Calculated properties

At the r2SCAN+rVV10 level, the reaction Hf(NEtMe)4 → C12H31HfN4* + H* (by C-H scission; Hf(NEtMe)4 = tetrakis(ethylmethylamido)hafnium) on bare NiSi(010), in the setting Pnma, whose b is the shortest axis (2.26 nm² cell) (remark: the slab has a lower form) shows a q<sub>Bader</sub> of the reacting Ni atom at the transition state of -0.32 e, a q<sub>Bader</sub> of the reacting Si atom at the transition state of 0.80 e, a q<sub>Bader</sub> of the reacting C atom at the transition state of 0.13 e and a q<sub>Bader</sub> of the reacting H atom at the transition state of -0.04 e.